LuAlNb2O8 (space group Cm, #8) | MS0 | energy of mixing from AlNbO4 and LuNbO4 in the C2/m structure: 67.56 meV/atom